First-principles data

Au3Cu (Pm-3m) (-1% biaxial strain in the (110) plane) was studied in r2SCAN meta-GGA, where its energy relative to the unstrained cell equals 1.663 meV/atom and its mean in-plane stress, positive in tension equals -1.555 GPa.